Computed values

crystal, symmetry, case, theory, remark, weakest principal silicon-29 hyperfine coupling [MHz], ²⁹Si A-tensor principal component of second-largest magnitude [MHz], silicon-29 hyperfine interaction along the principal axis of strongest coupling [MHz]
diamond cubic Si, Fd-3m, "interstitial Fe next to interstitial H, charge +1, spin 1, about Cs symmetry, nucleus: Si with 4 Si at 2.36 to 2.37 Å, 3.04 Å from the atom with the most spin", HSE06 hybrid DFT, the isotropic part lacks core polarization, -8.70, -9.88, -12.5